Q: What does GGA-PBEsol give for PbSrTi2O6 (P4mm) (+3% uniaxial deformation along [110], cell otherwise fixed)?
A: The average nearest-neighbour interatomic distance is 2.064 Å, the shortest center-to-vertex distance in the O coordination polyhedron is 1.831 Å and the longest O bond length in the first coordination shell is 2.112 Å.

Q: What does DFT-LDA give for PbTiO4 (Cmmm) (+1.2% biaxial strain parallel to (001))?
A: The longest Ti bond length in the first coordination shell is 1.973 Å and the perpendicular strain ε⊥ along the (001) normal is -0.838 %.

Task: estimate the GGA-PBE result for Sc2InAlO6 (R3) (same cell size and shape as Sc2GaAlO6).
Answer: electron effective mass 0.55 m0

Task: estimate the GGA-PBE result for MgPb4SSe4 (I4mm) (+1.6% biaxial strain in the (110) plane).
Answer: V/N 28.9 Å³ per atom

Task: estimate the MACE-MPA-0 (machine-learned potential) result for Ti3Co2Al2 (C2/m) (-1.5% biaxial strain in the (001) plane).
Answer: V/N 14.1 Å³ per atom

Q: What does GGA-PBE give for cristobalite-like germanium diselenide (I-42d) (-2.4% uniaxial deformation along [100])?
A: The electron effective mass is 0.72 m0.

Q: What does GGA-PBEsol give for Sc2ZrAs2S2 (Pmmm) (+1.5% biaxial strain parallel to (010))?
A: The density of states N(E) averaged over approximately EF ± 0.2 eV is 0.399 states/eV per atom, the strain-induced change in total energy is 6.719 meV/atom and the half-trace of the in-plane stress tensor (compression negative) is 3.442 GPa.

Q: What does rev-vdW-DF2 give for Ge2BiSb3Te8 (R3m) (-0.75% biaxial strain in the (0001) plane)?
A: The V/N is 31.3 Å³ per atom.

Q: What does GGA-PBE give for LaBiGa2O6 (P4/mmm)?
A: The cell parameter a is 3.912 Å, the c is 7.811 Å, the ρ_calc is 8.104 g cm⁻³, the average nearest-neighbour interatomic distance is 2.114 Å, the shortest center-to-vertex distance in the Ga coordination polyhedron is 1.944 Å and the longest Ga bond length in the first coordination shell is 1.962 Å.

Task: estimate the MACE-MPA-0 (machine-learned potential) result for LaScNiO4 (I4mm) (remark: without LO-TO splitting).
Answer: highest-frequency Γ mode without LO–TO splitting 690 cm⁻¹

Q: What does GGA-PBE give for Zn3STe2 (C222) ((001) biaxial strain, ε∥ = +2.4%, ε⊥ = 0)?
A: The electron effective mass is 0.08 m0.

Task: estimate the GGA-PBEsol result for CsIF2 (R-3m).
Answer: theoretical Eg^dir 2.688 eV

Q: What does GGA-PBEsol give for Mn2GeB (Pmn21)?
A: The enthalpy of formation is -0.08 eV atom⁻¹.

Q: What does GGA-PBE give for SrP2 (I4/mmm)?
A: The density of states N(E) averaged over approximately EF ± 0.2 eV is 0.580 states/eV per atom and the average vF is 6.053 10⁵ m/s.

Task: estimate the rVV10 result for CdSiSeTe2 (R3m) (-1.2% biaxial strain parallel to (0001)).
Answer: theoretical band gap 0.00 eV

Task: estimate the WC result for Cs4CdNi3F12 (R-3m) (+3.6% biaxial strain in the (0001) plane).
Answer: electron effective mass 6.17 m0